{"compound": "Fe-Co-Ga compound FeCo6Ga3", "space_group": "P2_1/m", "system": "uniaxial strain ε = +3% along [100]", "method": "HSE06", "net moment [μB/atom]": 1.22}
{"compound": "palladium iron chloride (PdFeCl4)", "space_group": "I-4", "system": "UUDD spin arrangement", "method": "PBEsol", "net moment [μB/atom]": 0.00}
{"compound": "barium manganese oxide (Ba2Mn2O5)", "space_group": "P4/mmm", "method": "AM05+SOC", "remark": "not the ground state", "net moment [μB/atom]": 0.87}
{"compound": "2H delafossite cuprous chromite", "system": "(0001) biaxial strain, ε = -0.75%", "method": "PBEsol", "net moment [μB/atom]": 0.75}
{"compound": "strontium lutetium iron oxide (Sr2LuFeO6)", "space_group": "Fm-3m", "system": "(001) biaxial strain, ε = -1%", "method": "PBEsol", "remark": "not the ground state", "net moment [μB/atom]": 0.30}
{"compound": "TaNb2MoCo8", "space_group": "P3m1", "system": "at 5 GPa", "method": "HISS", "remark": "doubtful: the cell isn't fully relaxed", "net moment [μB/atom]": 1.63}
{"compound": "Ce-Ir-Sn compound CeIrSn3", "space_group": "I4mm", "method": "LDA", "net moment [μB/atom]": 0.17}
{"compound": "C10H24Cu2N4O8", "space_group": "P-1", "system": "at 2 GPa", "method": "HSE06+D3(BJ)", "remark": "not the ground state", "net moment [μB/atom]": 0.04}
{"compound": "W-Co compound WCo2", "space_group": "Fd-3m", "method": "PBEsol", "net moment [μB/atom]": 0.11}
{"compound": "CuOF", "space_group": "Pna2_1", "method": "rVV10", "net moment [μB/atom]": 0.07}
{"compound": "Co2Ni2GeSi", "space_group": "P4mm", "method": "LDA", "net moment [μB/atom]": 0.00}
{"compound": "Fe-Pt-Zn compound FePt4Zn", "space_group": "P4/mmm", "method": "rev-vdW-DF2", "net moment [μB/atom]": 0.59}